DFT results

At the r²SCAN+rVV10 level, the band of the Si-O stretch of OH bonded to Si (the lower in wavenumber of 2 such; one mode per cell) at the reacting site after the step O-Ru(EtCp)* + N2H4 → O-Ru(NHNH2)* + EtCpH (earlier: Ru(EtCp)(dmpd) binds at O-H and loses dmpd as Hdmpd; dmpd = 2,4-dimethylpentadienyl) on α-cristobalite SiO2(101) surface with 4.9 single silanol groups per nm² (cell area 1.6 nm²) (remark: such values missed their lab check in r2SCAN+rVV10; the product may have lower forms) shows a harm. freq. of 921 1/cm and a harmonic wavenumber with deuterium substituted for hydrogen of 921 1/cm.